Nb₃FeRh₂ (P4/mmm, No. 123) by r2SCAN (remark: doubtful) → bulk modulus 210 GPa
MoNi₄ (I4/m, No. 87) by PBEsol → bulk modulus 252 GPa
Cs₂AgRhH₆ (P3̄m1, No. 164) by HISS → bulk modulus 20 GPa
SbN₂SeS (C2/m, No. 12) by rVV10 → bulk modulus 17 GPa
Ca₂MnO₃ (P3̄m1, No. 164) by HSE06 → bulk modulus 128 GPa
SnBiTe₃ (R3̄, No. 148) by HSE06+D3(BJ) → bulk modulus 32 GPa
Cs₃Sc₂AlSb₃H₃ (R3, No. 146) by HSE06 → bulk modulus 22 GPa
WPt₃Zn₂ (P4/mmm, No. 123) by PET-OMat-S (machine-learned potential) → bulk modulus 193 GPa
MgZn₆Te₇ (R3m, No. 160) by PBEsol → bulk modulus 48 GPa
Cd₃Zn₂S₃Se₂ (R3m, No. 160) by PBEsol → bulk modulus 63 GPa
CsRbKSb (F4̄3m, No. 216) by PBEsol → bulk modulus 14 GPa
PtPd₂Au (P4/mmm, No. 123) by PET-MAD-S 1.6 (machine-learned potential) → bulk modulus 181 GPa